Relaxed structures from a DFT study of a free-standing (001) film of 6 cation layers cut from polar orthorhombic (Pca21) ZrO2; polar axis c, with 1 × (O added as a peroxide) on each face per 27 Å² cell, faces named by its polarization as cut

They can include metastable forms, forms that only their symmetry keeps from distorting, and reference structures, such as a clean host or a free molecule. Many lattices were held, and may come from another functional. Learned potentials proposed many of the starting structures, and made any amorphous part.

A film (26 O and 12 Zr atoms), relaxed in r2SCAN+rVV10:
38
Lattice="5.0622 0 0 0 5.2732 0 0 0 29" pbc="T T F"
O 2.14 3.25 7.014
O 3.204 4.296 6.981
O 0.123 1.22 7.237
Zr 1.424 5.136 7.96
Zr 3.923 2.544 8.19
O 2.545 1.144 9.068
O 0.112 4.085 9.102
O 2.68 3.797 9.539
O 4.92 1.567 9.794
Zr 1.32 2.736 10.622
Zr 3.776 0.012 10.676
O 2.472 1.505 11.777
O 4.972 3.65 11.814
O 2.464 4.189 11.979
O 4.868 0.906 12.22
Zr 3.746 2.563 13.175
Zr 1.219 5.183 13.266
O 2.41 3.561 14.401
O 2.444 1.016 14.48
O 4.975 4.188 14.519
O 4.941 1.642 14.597
Zr 3.75 0.02 15.732
Zr 1.215 2.639 15.824
O 2.335 4.298 16.776
O 4.993 1.016 17.019
O 2.44 1.554 17.186
O 5.003 3.7 17.222
Zr 1.244 5.19 18.321
Zr 3.851 2.466 18.377
O 2.391 3.639 19.203
O 0.152 1.407 19.46
O 2.646 1.124 19.899
O 0.016 4.062 19.932
Zr 1.395 2.662 20.809
Zr 3.958 0.071 21.039
O 2.656 3.988 21.762
O 0.675 0.911 22.019
O 4.675 1.958 21.985

A film (26 O and 12 Zr atoms), relaxed in r2SCAN+rVV10:
38
Lattice="5.0622 0 0 0 5.2732 0 0 0 29.5" pbc="T T F"
O 3.039 3.197 7.025
O 4.093 4.256 7.004
O 0.849 1.095 7.461
Zr 2.309 5.041 7.991
Zr 4.69 2.479 8.272
O 1.077 3.775 8.854
O 3.138 1.26 9.196
O 3.491 3.98 9.646
O 0.38 1.68 10.16
Zr 2.019 2.867 10.615
Zr 4.256 0.219 10.937
O 0.804 4.29 11.403
O 2.709 1.328 11.916
O 3.152 3.907 12.265
O 5.043 0.962 12.834
Zr 1.626 5.04 13.24
Zr 3.844 2.403 13.614
O 0.421 3.595 14.013
O 2.302 1.287 14.592
O 2.76 3.988 14.908
O 4.641 1.68 15.487
Zr 1.218 2.872 15.886
Zr 3.437 0.235 16.26
O 0.019 4.313 16.666
O 1.91 1.368 17.235
O 2.353 3.947 17.584
O 4.258 0.985 18.097
Zr 0.807 5.056 18.563
Zr 3.043 2.408 18.885
O 4.683 3.595 19.34
O 1.572 1.295 19.854
O 1.924 4.016 20.304
O 3.985 1.5 20.646
Zr 0.372 2.796 21.228
Zr 2.753 0.234 21.51
O 4.213 4.18 22.039
O 0.969 1.019 22.496
O 2.023 2.078 22.475
